| Formula | System | Method | Remark | Result |
|---|---|---|---|---|
| a free-standing (-101) film of 8 cation layers cut from monoclinic (P21/c) Hf0.5Zr0.5O2 | Hf and Zr in alternate planes, with 2 × (O replaced by 2 F) on each face per 35 Å² cell | r²SCAN+rVV10 | not checked against measurements | surface energy (mean of both faces, relative to the crystal and free HF and H2O at 0 K) -0.37 J/m²; total energy referenced to the monoclinic (P21/c) bulk crystal and isolated HF and H2O at T = 0 K -101.0 meV per cation; total-energy change per oxygen atom of the bare film replaced by 2 F, with uptake of HF and release of H2O (exothermic if negative) -2.292 eV; absolute vacuum-level difference between the two surfaces 0.00 eV; ionization energy shift with respect to the bare film (referenced to the bulk band edge, average of both faces) 2.50 eV |
| unsupported 8-cation-layer ZrO2 (111) slab cleaved from the monoclinic P21/c phase | bare | r²SCAN+rVV10 | not checked against measurements | surface energy (mean of both faces) 1.56 J/m²; excess energy over the monoclinic bulk crystal (space group P21/c) 301.8 meV per cation; absolute vacuum-level difference between the two surfaces 0.00 eV |
| slab model of the orthorhombic Pca21 HfO2 (011) surface (free-standing, 8 cation layers) | polar axis c, in-plane lattice relaxed, with areas as cut, with 1 × (OH⁻ added on the positive face and H⁺ added on the negative face) per 37 Å² cell | PBEsol on r²SCAN+rVV10 geometries | not checked against measurements | surface energy (mean of both faces, relative to the crystal and free H2O at 0 K) 1.10 J/m²; total energy referenced to the bulk monoclinic (P21/c) crystal and isolated H2O molecules at T = 0 K 380.0 meV per cation; total energy of the corresponding bulk phase relative to the bulk m-phase (P21/c) 60.0 meV per cation |